r²SCAN predicts that an O atom (bonded to 2 Ga and 1 Zn; to 1 In, 2 Ga and 1 Zn without the defect; 3.96 Å from the defect) at an O vacancy (charge +2; the missing O was bonded to 1 In and 3 Zn; nearest metals Zn at 2.0 Å, Zn at 2.5 Å, In at 2.5 Å, Zn at 2.9 Å and Zn at 3.2 Å) in amorphous InGaZnO4 of low density (4.75 g/cm³) (remark: not checked against measurements; a learned potential made the glass; without the cell's charged background, about 0.2 eV higher per unit of positive charge; with the core hole its sign may differ) has an initial-state O 1s binding-energy shift (relative to its element's mean in the defect-free film) of 0.60 eV and an initial-state O 1s binding-energy shift (relative to the same atom without the defect) of -0.04 eV.
PBEsol on HSE06 geometries gives the Al–N complex (Al_Zr–N_O) in hafnium zirconium oxide (HfZrO4) (Pc) (polar orthorhombic phase, Hf and Zr in alternate (001) planes, charge +3, spin 1/2, on the O site with 1 Hf and 2 Zr at a mean 2.11 Å, about C1 symmetry, nucleus: N with 2 O at 1.32 to 1.35 Å and 1 Al at 1.94 Å, part of the defect and with the most spin) an isotropic ¹⁴N hyperfine coupling a of 27.3 MHz, an axial ¹⁴N hyperfine coupling b (A∥ = a + 2b) of 30.9 MHz, a quadrupole coupling eQVzz/h of ¹⁴N of 4.74 MHz and a net spin on the atom (in its Voronoi cell) of 0.521 electrons.
LAK on r2SCAN geometries predicts that an O atom (bonded to 1 In, 2 Ga and 1 Zn; 2.82 Å from the defect) at an O vacancy (charge +2; the missing O was bonded to 2 In and 1 Zn; nearest metals In at 2.3 Å, Zn at 2.6 Å, Zn at 2.8 Å, In at 2.9 Å and Zn at 3.2 Å) in amorphous In-Ga-Zn oxide (In:Ga:Zn = 2:1:2) (remark: such values missed their lab check; a learned potential made the glass) has a quadrupole coupling C_Q of ¹⁷O of 1.88 MHz.
rev-vdW-DF2 gives the reaction Rh(CH2CHCHCH2)(Cp)* → Rh(Cp)* + CH2CHCHCH2* on Rh(111) precovered with 12.7 H per nm² (1.57 nm² cell) (remark: this method missed its lab check on clean surfaces' barriers; no saddle was found on the path) an energy of the proposed path's top relative to the gas-phase reactant of -0.31 eV.
PBEsol on HSE06 geometries predicts that Si replacing P in zinc blende InP (charge 0, spin 1/2, about Cs symmetry, nucleus: In with 3 P at 2.55 to 2.59 Å and 1 Si at 2.56 Å, 2.56 Å from the atom with the most spin, mean of 2 alike) (remark: sensitive to the k-mesh; the isotropic part lacks core polarization) has an isotropic ¹¹⁵In hyperfine coupling a of -18.7 MHz and an axial ¹¹⁵In hyperfine coupling b (A∥ = a + 2b) of 6.04 MHz.
ωB97M-V//ωB97X-D3(BJ) predicts that the reactant complex of the gas-phase oxidative addition Mo(C6H6)(CO)2 + CH3CH2I → Mo(C2H5)(C6H6)I(CO)2 (singlet) (remark: not checked against measurements) has an enthalpy at 298 K relative to the separated reactants of -102.6 kJ/mol.
LAK on r2SCAN geometries gives an In atom (bonded to 5 O; to 6 O without the defect; 2.36 Å from the defect) at an O vacancy (charge 0; the missing O was bonded to 3 In; nearest metals In at 1.6 Å, In at 2.0 Å, In at 2.4 Å, Zn at 3.1 Å and In at 3.5 Å) in amorphous InZnO_x (In/Zn = 2/1) (remark: such values missed their lab check, which had only other elements; a learned potential made the glass) a quadrupole coupling C_Q of ¹¹⁵In of -228 MHz.
ωB97M-V/C-PCM//B3LYP-D4 gives the reaction Si(SiH3)(OH)2-SiH3 + HF (Si-Si cleavage, aqueous, Si cluster model) (1 further explicit water, etchant at 1 mol/L, associative path) (remark: this method missed its lab check) a Gibbs energy of the reactant complex relative to the separated reactants (25 °C) of 22.1 kJ/mol, a Gibbs energy of the first transition state relative to the separated reactants (Si-F forms and 2 H transfers, 25 °C) of 79.2 kJ/mol, a Gibbs energy of the intermediate relative to the separated reactants (adduct, 25 °C) of 56.1 kJ/mol, a Gibbs energy of the second transition state relative to the separated reactants (Si-Si breaks and H transfer, 25 °C) of 102.6 kJ/mol and a Gibbs energy of the product complex relative to the separated reactants (25 °C) of -115.6 kJ/mol.
r2SCAN+rVV10 predicts that the band of the scissor of CH2 bonded to two Mo and O (one mode per cell) at the reacting site after the step OMe* → H2C=O* + H* (earlier: OMe is adsorbed alone) on bare Mo(110) (1.1 nm² cell) (remark: not checked against measurements; the product may have lower forms) has an infrared intensity (per cell, field normal to the surface) of 2.7 km/mol.
HSE06 predicts that the O–vacancy complex (O_F–Vac_F) in calcium fluoride (CaF2) (Fm-3m) (in its lowest form at each charge) (remark: not checked against measurements) has a change in formation energy at a hydrostatic volume change of -1.5% (charge 0) of 8 meV, a change in formation energy at a hydrostatic volume change of +1.5% (charge 0) of -11 meV, a change in formation energy at -2% biaxial strain in the (001) plane in the most favourable orientation (charge 0) of -15 meV, a change in formation energy at +2% biaxial strain in the (001) plane in the most favourable orientation (charge 0) of -60 meV, a change in formation energy at -1% strain under uniaxial stress along [110] in the most favourable orientation (charge 0) of 0 meV and a change in formation energy at +1% strain under uniaxial stress along [110] in the most favourable orientation (charge 0) of -7 meV.
HSE06 predicts that the F–In complex (F_O–In_Sn) in rutile SnO2 (charge +1, spin 1/2, about Cs symmetry, nucleus: In with 5 O at 2.06 to 2.29 Å and 1 F at 2.32 Å, part of the defect, 2.29 Å from the atom with the most spin) (remark: the isotropic part lacks core polarization) has an isotropic ¹¹⁵In hyperfine coupling a of -51.6 MHz and an axial ¹¹⁵In hyperfine coupling b (A∥ = a + 2b) of -1.94 MHz.
r²SCAN gives a Zn atom (bonded to 4 O; 3.38 Å from the defect) at an O vacancy (charge 0; the missing O was bonded to 2 In and 2 Zn; nearest metals Zn at 1.7 Å, In at 2.1 Å, In at 2.1 Å, Zn at 2.7 Å and Zn at 3.3 Å) in amorphous InZnO_x (In/Zn = 1/2) (remark: such values missed their lab check; a learned potential made the glass; it may ionize in a larger cell) a quadrupole coupling C_Q of ⁶⁷Zn of 14.1 MHz and a field-gradient asymmetry η of 0.76.
rev-vdW-DF2 predicts that an ordered monolayer of the sulfonic acid C4H10O3S (R-SO3H → RSO3* + H*, R = butyl, H* on a surface anion) on pristine (-111) facet of monoclinic-phase ZrO2 (4.51 molecules per nm², 2 per cell) (remark: not checked against measurements) has a reaction energy per molecule (from the uncoated surface and the gas, negative if favourable) of -2.48 eV and a reaction energy per area (from the uncoated surface and the gas, negative if favourable) of -11.2 eV/nm².
HSE06-D3(BJ)//r2SCAN+rVV10 with a CCSD(T) cluster correction predicts that the etch step (*O)2SiF2 + HCl(g) + NH3(g) → (*O)SiClF2 + *OH + NH3(g) (HCl breaking the Si-O back bond, with NH3 as the proton's relay; once the site has reacted with 1 HF) on a-SiO2 surface with OH coverage of 4.1 nm⁻² (at the Si that starts bonded to F at 1.57, F at 1.58, O at 1.60 and O at 1.61 Å, whose 1.61 Å bond breaks, 1.45 nm² cell) (remark: not checked against measurements; a proton is already shared or passed in the adsorbed state; one patch of a glass that a learned potential made; one site of one small amorphous model; the surface is metastable, as it has a lower form) has a co-adsorption energy of both molecules before reaction (negative if bound) of -1.87 eV.
HISS gives Cu replacing Ge in rutile GeO2 (net spin 4 μB at charge +1 and 3 μB at charge 0) a mass-weighted displacement ΔQ between the charge states (+1/0) of 2.39 amu^½ Å and a largest displacement of an atom between the charge states (+1/0) of 0.20 Å.
HSE06 + one-dimensional multiphonon theory gives the vacancy–H complex (Vac_O–H_i) in monoclinic HfO2 (on the O site with 3 Hf neighbours at a mean 2.08 Å, net spin 0 μB at charge +3 and 1 μB at charge +2) (remark: one charge is never the lowest (negative U); the pair isn't bound at some charges; other routes probably dominate; such values missed their lab check badly, and real capture can be far faster) a direct multiphonon capture cross-section at 300 K (electron capture at charge +3) of 3.9e-16 cm², a direct multiphonon capture cross-section at 150 K (electron capture at charge +3) of 2.1e-16 cm², a direct multiphonon capture cross-section at 450 K (electron capture at charge +3) of 7.4e-16 cm², a direct multiphonon capture coefficient at 300 K (electron capture at charge +3) of 3.7e-09 cm³/s and an activation energy of the capture cross-section near 300 K (electron capture at charge +3) of 0.04 eV.
r2SCAN ΔSCF on r2SCAN+rVV10 geometries gives a Cl atom (bonded to 3 Y of the surface) of reacted SiMe3Cl (split into C3H9Si (on O and Y) and Cl (on Y)) on bare (111) slab of bixbyite-phase Y2O3 (coverage 0.52 per nm²) (remark: its lab check passed, but had no case like this; other products may be lower) a core-level Cl 2p3/2 binding energy (from the vacuum level of the adsorbate-free surface, calibrated to one measured line) of 203.21 eV.
r2SCAN on HSE06 geometries gives N on O's site next to Na on Zn's site in wurtzite ZnO (P63mc) (charge -1, spin 1/2, about C3v symmetry, nucleus: Zn with 4 O at 1.97 to 2.00 Å, 2.89 Å from the atom with the most spin) (remark: the isotropic part lacks core polarization) an isotropic ⁶⁷Zn hyperfine coupling a of -6.12 MHz and an axial ⁶⁷Zn hyperfine coupling b (A∥ = a + 2b) of 0.49 MHz.
PBEsol on HSE06 geometries gives the C–Zn complex (C_Al–Zn_Al) in alpha-Al2O3 (charge +3, spin 3/2, about C3 symmetry, nucleus: O with 3 Al at 1.86 to 1.94 Å, with the most spin, mean of 3 alike) (remark: a state with opposed spins is lower; the ground state is unsure) an isotropic ¹⁷O hyperfine coupling a of -8.16 MHz, an axial ¹⁷O hyperfine coupling b (A∥ = a + 2b) of -31.1 MHz, a quadrupole coupling eQVzz/h of ¹⁷O of -9.31 MHz and a net spin on the atom (in its Voronoi cell) of 0.608 electrons.
PBEsol on r2SCAN+rVV10 geometries predicts that a wurtzite-type Al0.67Sc0.33N(0001) capacitor with Ti-terminated TiN(111) electrodes at zero bias (8 cation planes thick, ordered alloy with zigzag chains of the rarer cation, rock-salt TiN strained to fit the film, abrupt single-domain model, with Ta in place of the metal of the electrode's first plane at its top interface, at the top electrode) (remark: the same calculation in r2SCAN+rVV10 missed its lab check; the electrode is strained by up to 5.6%; an electrode reconstructed; includes any change in the interface's bonding) has a change in the electron barrier on polarization switching (pointing away from the electrode minus toward it) of -0.81 eV.
PBEsol (partly with r2SCAN force constants) + T-matrix predicts that Rh replacing Si in 3C-SiC (charge +1) (remark: not checked against measurements; the defect's scattering is probably a little low; a charged defect's resonance can depend on the cell's size; from a small supercell, whose images affect the defect strongly) has a lowest resonant phonon-scattering frequency (sharp or broad, from the scattering phase shifts) of 4.4 THz.
r2SCAN with half a core hole gives the mean spectrum of 8 random O atoms in amorphous multicomponent oxide with In, Ga and Zn cations in a mole ratio of 2:3:1 (defect-free, quenched sample 2, 1 eV broadening, energy scale calibrated to ZnO's measured peak) (remark: not checked against measurements; a learned potential made the glass) a peak cross-section of the O K-edge absorption (1st of 2 peaks) of 0.95 Mb and a peak cross-section of the O K-edge absorption (2nd of 2 peaks) of 1.01 Mb.
rev-vdW-DF2//r2SCAN+rVV10 gives the etch step (*Ge)(*GeH)GeF2 + HF(g) + HF(g) → (*GeH)GeF3 + *GeH + HF(g) (HF breaking the Ge-Ge back bond, with a second HF as the proton's relay; once the site has reacted with 1 HF) on Ge(110) surface with each topmost Ge atom bonded to one H atom (1.36 nm² cell) (remark: r2SCAN+rVV10 missed its lab check on barriers; a higher saddle may lie on the way; the relay never takes the proton) an activation barrier (from the adsorbed state) of 1.59 eV, a transition-state energy (relative to the separated reactants) of 0.72 eV and a reverse barrier (from an intermediate) of 1.58 eV.
r2SCAN with semicore states predicts that an O atom (bonded to 2 Ga and 1 Zn at 1.83 to 1.97 Å) in amorphous Ga-Zn oxide (Ga:Zn = 2:1) (defect-free, quenched sample 8) (remark: such values missed their lab check; a learned potential made the glass) has a quadrupole coupling C_Q of ¹⁷O of 5.44 MHz.